Ni1 Si2 Y2 Zn1 (space group Pmm2, #25) by r2SCAN → interband ε2 at 3 eV 7.2, interband ε2 at 5 eV 9.8